Ag3SbSe2S2 (C2) was studied in HSE06 + SOC, where its undoped Seebeck coefficient with scattering by density of states (600 K) equals -856 μV/K and its undoped Seebeck coefficient with scattering by density of states (900 K) equals -592 μV/K.

Li2SnS3 (C2/c, No. 15) was studied in r²SCAN + SOC, where its undoped Seebeck coefficient with scattering by density of states (900 K) equals -810 μV/K.

Within HSE06 + SOC, In7GaP8 (F-43m, No. 216) is found to have a undoped Seebeck coefficient with scattering by density of states (900 K) of -768 μV/K.

orthorhombic dicalcium germanide was studied in HSE06 + SOC, where its undoped Seebeck coefficient with scattering by density of states (600 K) equals -341 μV/K and its undoped Seebeck coefficient with scattering by density of states (900 K) equals -203 μV/K.

Within r²SCAN + SOC, Pd3S (Cmcm, No. 63) (remark: The undoped crystal's own electrons and holes change the coefficient by 10 μV/K or more up to 10²¹ per cm³ at 300 K, up to 10²¹ at 600 K and up to 10²¹ at 900 K, and the second set's often at heavier doping and lower temperature too. Those values, of which some even have their sign reversed, hang on the overlap, and on giving electrons and holes the same relaxation time. r2SCAN can close a real gap. HSE06 gives these bands no gap) is found to have a undoped Seebeck coefficient with scattering by density of states (300 K) of -10 μV/K, a undoped Seebeck coefficient with scattering by density of states (600 K) of -7 μV/K and a undoped Seebeck coefficient with scattering by density of states (900 K) of -10 μV/K.

Ba2HfSe2S2 (I4/mmm, No. 139) was studied in r²SCAN + SOC (remark: The undoped crystal's own electrons and holes change the coefficient by 10 μV/K or more up to 10¹⁹ per cm³ at 900 K, and the second set's often at heavier doping and lower temperature too. Those values hang on the gap, and on giving electrons and holes the same relaxation time. r2SCAN usually makes a gap too narrow. HSE06 gives these bands a gap of 1.27 eV), where its undoped Seebeck coefficient with scattering by density of states (600 K) equals -699 μV/K and its undoped Seebeck coefficient with scattering by density of states (900 K) equals -532 μV/K.

ε-silver vanadium oxide (C2/m, No. 12) was studied in r²SCAN + SOC (remark: The undoped crystal's own electrons and holes change the coefficient by 10 μV/K or more up to 10¹⁸ per cm³ at 600 K and up to 10²⁰ at 900 K, and the second set's often at heavier doping and lower temperature too. Those values, of which some even have their sign reversed, hang on the gap, and on giving electrons and holes the same relaxation time. r2SCAN usually makes a gap too narrow. HSE06 gives these bands a gap of 1.87 eV), where its undoped Seebeck coefficient with scattering by density of states (600 K) equals -581 μV/K and its undoped Seebeck coefficient with scattering by density of states (900 K) equals -474 μV/K.

Within HSE06 + SOC, SrCa2BN3 (P4/mmm, No. 123) is found to have a undoped Seebeck coefficient with scattering by density of states (600 K) of -689 μV/K and a undoped Seebeck coefficient with scattering by density of states (900 K) of -469 μV/K.

Within r²SCAN + SOC, Ca2Ag3AsO6 (C2/m, No. 12) is found to have a undoped Seebeck coefficient with scattering by density of states (900 K) of -780 μV/K.

pyrite-type lead(IV) oxide (Pa-3, No. 205) was studied in r²SCAN + SOC (remark: The undoped crystal's own electrons and holes change the coefficient by 10 μV/K or more up to 10²¹ per cm³ at 300 K, up to 10²¹ at 600 K and up to 10²¹ at 900 K, and the second set's often at heavier doping and lower temperature too. Those values, of which some even have their sign reversed, hang on the overlap, and on giving electrons and holes the same relaxation time. r2SCAN can close a real gap. HSE06 gives these bands no gap), where its undoped Seebeck coefficient with scattering by density of states (300 K) equals -47 μV/K, its undoped Seebeck coefficient with scattering by density of states (600 K) equals -60 μV/K and its undoped Seebeck coefficient with scattering by density of states (900 K) equals -66 μV/K.

MgHgCd2Se4 (I-42m, No. 121) was studied in HSE06 + SOC, where its undoped Seebeck coefficient with scattering by density of states (900 K) equals -828 μV/K.

Within DFT-HSE06, PrTeCl (P4/nmm, No. 129) is found to have a undoped Seebeck coefficient with scattering by density of states (600 K) of -643 μV/K and a undoped Seebeck coefficient with scattering by density of states (900 K) of -474 μV/K.